Calculated properties

formula & space group & case & method & average volume per atom [Å³ per atom] \\
\hline
PbZn3SSe3 & Pmm2 & +0.5% uniaxial strain along [010] & DFT-PBEsol & 24.7 \\